{"formula": "Zn3BeTe4", "sg": "P-43m", "xc": "HSE06", "calculated band gap [eV]": 2.78}
{"formula": "MgHgSn2P4", "sg": "I-4", "case": "start: r²SCAN", "xc": "GW (G₀W₀@r2SCAN)", "calculated band gap [eV]": 1.38}
{"formula": "Rb2Cr2O7", "sg": "C2/c", "xc": "HSE06", "calculated band gap [eV]": 4.32}
{"formula": "Bi6FeNb3O18", "sg": "P1", "xc": "HSE06", "calculated band gap [eV]": 3.64}
{"formula": "orthorhombic AlPd2Pr", "sg": "Pnma", "xc": "r²SCAN", "remark": "4f levels left out", "calculated band gap [eV]": 0.00}
{"formula": "tetragonal Hf2RbN3", "sg": "I4/mmm", "xc": "r²SCAN", "calculated band gap [eV]": 1.74}
{"formula": "orthorhombic In2Pt3Sb", "sg": "Cmcm", "xc": "r2SCAN+rVV10", "calculated band gap [eV]": 0.00}
{"formula": "rhombohedral AlGeTe", "sg": "R-3m", "xc": "r2SCAN+D4", "calculated band gap [eV]": 0.92}
{"formula": "orthorhombic AlZnON", "sg": "Pmn21", "xc": "DD-RSH-CAM with spin-orbit coupling", "calculated band gap [eV]": 4.73}
{"formula": "rhombohedral InCdAsS", "sg": "R3m", "xc": "evGW0", "calculated band gap [eV]": 1.09}
{"formula": "apatite-type Ba5As3O12F", "xc": "r2SCAN+rVV10", "calculated band gap [eV]": 5.02}
{"formula": "monoclinic Cd2HgS3", "sg": "Cc", "xc": "HSE06+D3", "calculated band gap [eV]": 1.57}